Computed values

According to r2SCAN meta-GGA, Ca2Pd7GaP3 (space group I-4m2) has an interband contribution to ε_2 at 0.5 eV of 29, an interband contribution to ε_2 at 0.75 eV of 30, an interband contribution to ε_2 at 1 eV of 39, an interband contribution to ε_2 at 1.25 eV of 30, an interband contribution to ε_2 at 1.5 eV of 23 and an interband contribution to ε_2 at 2 eV of 16. At the r2SCAN meta-GGA level, Ag2Au5Ge2 (space group P-1) shows an interband contribution to ε_2 at 3 eV of 10 and an interband contribution to ε_2 at 5 eV of 5.3.